Simulation summary

r²SCAN+rVV10 predicts that the (101) surface of Ag2CuAsSe4 [I-4] has a γ$_{surf}$ of 0.39 J/m^2.
r2SCAN meta-GGA gives a (312) slab of K$_2$HgGeTe$_4$ [I$\bar{4}$2m, no. 121] a γ$_{surf}$ of 0.27 J/m^2.
r²SCAN+rVV10 predicts that a (0001) slab of TlGe$_2$Te$_3$ [P$\bar{3}$1m, no. 162] has a γ$_{surf}$ of 0.23 J/m^2.
r²SCAN+rVV10 gives a (112) slab of Na$_2$InAlGe$_4$ [Cc, no. 9] (remark: may be polar) a γ$_{surf}$ of 0.78 J/m^2.
r2SCAN meta-GGA gives a (102) slab of chalcopyrite CuBTe$_2$ a γ$_{surf}$ of 0.39 J/m^2.
r2SCAN meta-GGA gives a (11$\bar{2}$2) slab of ZnInF$_3$ [P6$_3$/mmc, no. 194] a γ$_{surf}$ of 0.33 J/m^2.
r2SCAN meta-GGA predicts that a (01$\bar{1}$3) slab of Cs$_2$TlIBr$_2$ [P$\bar{3}$m1, no. 164] has a γ$_{surf}$ of 0.11 J/m^2.
r2SCAN meta-GGA gives a (10$\bar{1}$4) slab of AlTiN$_2$ [R$\bar{3}$m, no. 166] a γ$_{surf}$ of 1.51 J/m^2.
r2SCAN meta-GGA gives a (11$\bar{2}$0) slab of Os$_4$AlSi$_3$ [R3, no. 146] a γ$_{surf}$ of 2.59 J/m^2.
r2SCAN meta-GGA predicts that the (011) surface of CoNiPt [Imm2] has a γ$_{surf}$ of 2.21 J/m^2.
r2SCAN meta-GGA gives the (0001) surface of Fe3Sn2S2 [R-3m] a γ$_{surf}$ of 0.49 J/m^2.
r2SCAN meta-GGA predicts that the (111) surface of B20 MnSi [P213] has a γ$_{surf}$ of 2.07 J/m^2.